With TPSS, we obtain for CoV2 (I4/mcm) a calculated VBM–CBM gap of 0.00 eV.
Calculations on Cu2CaC2 (Fddd) with HSE06 yield a density of electronic states g(E) within roughly 0.2 eV on either side of the Fermi level of 0.380 states/eV per atom.
With PBEsol, we obtain for SnZnNa2Te4 (I-4) a conduction-band effective mass of 0.21 m_e.
Calculations on ordered MgSi0.75Ge0.25N2 (P1) (-1.2% uniaxial strain along [010]) with HSE06 yield a calculated VBM–CBM gap of 5.22 eV.